Simulation summary

Compound, Symmetry, System, Method, Remark, Result
Ag2NiSn, Pmn21, "(100) surface, 6.8 Å film", r2SCAN, doubtful, electronic density of states near the Fermi level (within about 0.2 eV) 0.569 states/eV per atom
NiSi2 (nickel disilicide), P-3m1, "(11-20) facet, 5.7 Å slab", PBE, doubtful, electronic density of states near the Fermi level (within about 0.2 eV) 0.293 states/eV per atom
KNaGe7, P3m1, "(11-20) facet, 12.6 Å slab", LDA, -, electronic density of states near the Fermi level (within about 0.2 eV) 0.265 states/eV per atom
CaMnBi2, P4/nmm, "(1 0 0) facet, 4.6 Å slab", PBE, not the ground state, electronic density of states near the Fermi level (within about 0.2 eV) 0.490 states/eV per atom; near-EF spin polarization -32.09 %; maximum site-projected spin moment 3.663 μB
Co3Al, Pm-3m, -, PBE, -, electronic density of states near the Fermi level (within about 0.2 eV) 1.554 states/eV per atom; avg. Fermi velocity vF 1.607 10⁵ m/s; near-EF spin polarization -78.75 %; maximum site-projected spin moment 1.306 μB
PdNiSi2, P2_1, "(0 0 1) facet, 9.3 Å slab", r2SCAN, -, electronic density of states near the Fermi level (within about 0.2 eV) 0.304 states/eV per atom
Nb2CN, R-3m, "(11-20) surface, 6.3 Å film", PBEsol, -, electronic density of states near the Fermi level (within about 0.2 eV) 0.606 states/eV per atom
PdZnAl4, I422, "(1 0 0) facet, 9.3 Å slab", r2SCAN, doubtful, electronic density of states near the Fermi level (within about 0.2 eV) 0.325 states/eV per atom
NbW, Cmmm, "(0 1 0) facet, 20.5 Å slab", WC, -, electronic density of states near the Fermi level (within about 0.2 eV) 0.765 states/eV per atom
Ti3Ta2NbC6, C2/m, "(1 0 0) facet, 4.7 Å slab", r2SCAN, -, electronic density of states near the Fermi level (within about 0.2 eV) 0.443 states/eV per atom
TiCu2, -, "slab model of the (001) surface, roughly 9 angstroms thick, using the ordered phase's crystallographic axes, outermost copper atoms replaced by silicon", LDA, -, electronic density of states near the Fermi level (within about 0.2 eV) 0.728 states/eV per atom
TiMo, Cmmm, "(0 1 0) facet, 6.9 Å slab", LDA, -, electronic density of states near the Fermi level (within about 0.2 eV) 1.075 states/eV per atom
WAl5, P6_322, "(10-10) facet, 8.5 Å slab", r2SCAN, -, electronic density of states near the Fermi level (within about 0.2 eV) 0.455 states/eV per atom
Se (elemental selenium), Pbam, "(1 1 0) facet, 10.9 Å slab", LDA, doubtful, electronic density of states near the Fermi level (within about 0.2 eV) 0.425 states/eV per atom
NbWO4, Cmmm, -, PBE, -, electronic density of states near the Fermi level (within about 0.2 eV) 0.497 states/eV per atom; VRH shear modulus G 121.5 GPa; modulus of elasticity (Hill average) 315.1 GPa
LaNiC2, -, "(010) film, about 9 Å thick (on the ordered crystal's own axes), with Si for the outermost C", PBE, -, electronic density of states near the Fermi level (within about 0.2 eV) 0.585 states/eV per atom; near-EF spin polarization -1.87 %; maximum site-projected spin moment 0.063 μB
FeCoB2, Pmn2_1, -, PBE, -, electronic density of states near the Fermi level (within about 0.2 eV) 0.614 states/eV per atom; near-EF spin polarization -68.25 %; maximum site-projected spin moment 1.147 μB
fluorite-type PtSn2, Fm-3m, -, MS2, -, electronic density of states near the Fermi level (within about 0.2 eV) 0.351 states/eV per atom; avg. Fermi velocity vF 8.887 10⁵ m/s
ZrN (zirconium(III) nitride), P6_3/mmc, "(11-20) facet, 11.1 Å slab", WC, -, electronic density of states near the Fermi level (within about 0.2 eV) 0.561 states/eV per atom
VMoN2, P6_3/mmc, "(11-20) facet, 6.9 Å slab", r2SCAN, -, electronic density of states near the Fermi level (within about 0.2 eV) 0.588 states/eV per atom
Cd (elemental cadmium), I4/mmm, "(0 0 1) facet, 13.0 Å slab", PBEsol, -, electronic density of states near the Fermi level (within about 0.2 eV) 0.376 states/eV per atom
TaC (tantalum(IV) carbide), -, "slab model of the (110) surface, ~10 Å thick", PW91, -, electronic density of states near the Fermi level (within about 0.2 eV) 0.375 states/eV per atom
SrHg, Pm-3m, "(1 1 0) facet, 8.5 Å slab", PBE, -, electronic density of states near the Fermi level (within about 0.2 eV) 0.911 states/eV per atom
TaNbC2, C2/m, "(1 0 0) facet, 4.4 Å slab", PBEsol, -, electronic density of states near the Fermi level (within about 0.2 eV) 0.332 states/eV per atom
B11 TiCu, -, -, RPBE, -, electronic density of states near the Fermi level (within about 0.2 eV) 0.634 states/eV per atom; avg. Fermi velocity vF 3.536 10⁵ m/s
MnFe2, P-3m1, "(0001) facet, 4.9 Å slab", PBE, -, electronic density of states near the Fermi level (within about 0.2 eV) 0.900 states/eV per atom; near-EF spin polarization -28.75 %; maximum site-projected spin moment 2.748 μB
orthorhombic nickel monosilicide, Pnma, "(1 0 0) facet, 7.7 Å slab", PBEsol, -, electronic density of states near the Fermi level (within about 0.2 eV) 0.548 states/eV per atom
YRh2Ge2, I4/mmm, -, PBEsol, -, electronic density of states near the Fermi level (within about 0.2 eV) 0.473 states/eV per atom
TiTaAl4, Amm2, "(0 1 0) facet, 3.9 Å slab", PBEsol, -, electronic density of states near the Fermi level (within about 0.2 eV) 0.712 states/eV per atom
rock-salt hafnium(III) nitride, -, "(0 0 1) facet, 11.2 Å slab", PBE, -, electronic density of states near the Fermi level (within about 0.2 eV) 0.316 states/eV per atom
Co2PBr, P-6m2, "(11-20) facet, 6.4 Å slab", LDA, -, electronic density of states near the Fermi level (within about 0.2 eV) 0.937 states/eV per atom
Pt2GeSi, Pmma, -, PBEsol, -, electronic density of states near the Fermi level (within about 0.2 eV) 0.186 states/eV per atom